Calculated properties

HfCu2Se3 (space group C2/m, monoclinic) was studied in HISS+SOC, where its calculated smallest direct gap equals 1.762 eV.
Within r²SCAN, RuLuNaH6 (space group F-43m, cubic) is found to have a lattice constant a of 6.884 Å, a density of 6.211 g/cm³ and a mean distance to the nearest neighbour of 1.857 Å.